First-principles data

According to r2SCAN, of the electrons alone, at long wavelengths, Hf2ZrS6 in P-31m has a refractive index of 2.680 and a birefringence of 0.887.